Simulation summary

When ZrTi₃Si₄ in Pm, monoclinic (applied [001]–[010] shear of +2.25%) is calculated with PET-OMat-S (machine-learned potential), the strain energy E_s is 3.409 meV per atom and the τ is 3.084 GPa.
We ran PET-OMAD-S (machine-learned potential) on Li₆SiMoO₈ in Pm, monoclinic ((001) in-plane biaxial strain of +1.5%) and found that its strain energy E_s is 1.809 meV per atom and its mean in-plane stress σ_∥ (positive = tensile) is 1.804 GPa.
When TiNbAl₆ in C2/m, monoclinic (under biaxial strain of -3.6% in the (100) plane, other dimensions fixed) is calculated with PET-MAD-S 1.6 (machine-learned potential), the strain energy E_s is 39.35 meV per atom and the mean in-plane stress σ_∥ (positive = tensile) is -12.40 GPa.
When In₃GaTe₂Se₂ in Cm, monoclinic (-0.5% uniaxial deformation along [100]) is calculated with DFT-LDA, the strain energy E_s is 0.051 meV per atom and the uniaxial stress σ (positive in tension) is -0.114 GPa.